First-principles data

- Na2AgSbBr6 (R3), neutral Ag-site vacancy (V_Ag), 40 atoms/cell: DFT (r2SCAN) average nearest-neighbor outward relaxation at the defect site 0.017 Å, maximum host-atom displacement 0.146 Å
- Ba2BiNbO6 (R-3), neutral O vacancy, 30-atom cell: hybrid DFT (HSE06) (remark: doubtful: a label or description may not fit the structure that was computed) average nearest-neighbor outward relaxation at the defect site 0.141 Å
- Ba5LaO6 (C2/m), neutral O-site vacancy (V_O) (site 1 of 2), 36 atoms/cell: DFT (r2SCAN) average nearest-neighbor outward relaxation at the defect site 0.087 Å, maximum host-atom displacement 0.121 Å
- CuCr5Se8 (I-4m2), neutral Se-site vacancy (V_Se) (next to 3 Cr and 1 Cu), 28 atoms/cell: DFT (r2SCAN) average nearest-neighbor outward relaxation at the defect site 0.280 Å, maximum host-atom displacement 0.607 Å
- Mg2FeO4 (I41/amd), neutral Fe vacancy, 28-atom cell: DFT (r2SCAN) average nearest-neighbor outward relaxation at the defect site 0.357 Å, maximum host-atom displacement 0.357 Å
- Cd3ZnSe3Te (Pmm2), neutral Zn-site vacancy (V_Zn), 32 atoms/cell: DFT (r2SCAN) average nearest-neighbor outward relaxation at the defect site -0.084 Å, maximum host-atom displacement 0.202 Å
- Mo4S3Se2Te3 (Pm), neutral S-on-Te antisite (site 3 of 3), 24-atom cell: r2SCAN+rVV10 average nearest-neighbor outward relaxation at the defect site -0.053 Å, maximum host-atom displacement 0.061 Å
- HgGa2Se3Te (P1), neutral Ga-site vacancy (V_Ga) (site 2 of 2), 35 atoms/cell: hybrid DFT (HSE06) average nearest-neighbor outward relaxation at the defect site -0.498 Å, maximum host-atom displacement 0.980 Å
- CaIr2Si (I41/amd), neutral Si-site vacancy (V_Si), 32 atoms/cell: DFT (r2SCAN) average nearest-neighbor outward relaxation at the defect site -0.396 Å, maximum host-atom displacement 1.164 Å
- Zr2Ta2AlC3 (P3m1), neutral Ta-on-Zr antisite (site 2 of 4), 48-atom cell: DFT (r2SCAN) average nearest-neighbor outward relaxation at the defect site -0.051 Å, maximum host-atom displacement 0.134 Å
- LaZnHfAs3 (P21/m), neutral Zn antisite on the As site (Zn_As) (next to 1 Hf, 2 La and 3 Zn), 24 atoms/cell: DFT (r2SCAN) average nearest-neighbor outward relaxation at the defect site -0.004 Å, maximum host-atom displacement 0.150 Å
- Y3Cu2Ga9 (C2/m), neutral Cu vacancy, 28-atom cell: DFT (PBEsol) average nearest-neighbor outward relaxation at the defect site -0.085 Å, maximum host-atom displacement 0.233 Å
- CaIrAl4Si2 (P4/mmm), neutral Si antisite on the Al site (Si_Al), 32 atoms/cell: DFT (r2SCAN) average nearest-neighbor outward relaxation at the defect site -0.012 Å, maximum host-atom displacement 0.077 Å
- Ba8Sr6Ir (R-3), neutral Sr vacancy, 30-atom cell: DFT (r2SCAN) average nearest-neighbor outward relaxation at the defect site -0.011 Å, maximum host-atom displacement 0.151 Å
- ditungsten boride (W2B) (I4/mcm), neutral W-site vacancy (V_W), 24 atoms/cell: DFT (r2SCAN) average nearest-neighbor outward relaxation at the defect site -0.036 Å, maximum host-atom displacement 0.111 Å
- HfRuPtSi2 (I-4m2), neutral Pt antisite on the Ru site (Pt_Ru), 45 atoms/cell: DFT (r2SCAN) average nearest-neighbor outward relaxation at the defect site 0.068 Å, maximum host-atom displacement 0.068 Å